| formula | system | functional | remark | change in E_ads with respect to the pristine surface (positive = less strongly bound) [eV] |
|---|---|---|---|---|
| HI on Mo(110) precovered with 1.7 ethylbenzene molecules per nm² | 1.75 nm² cell, PhEt: ethylbenzene | rev-vdW-DF2 | this method missed its lab check on clean surfaces; an adsorbed state may be short-lived; the search may have missed a lower arrangement of the layer; the clean surface's cell may differ in width | 0.06 |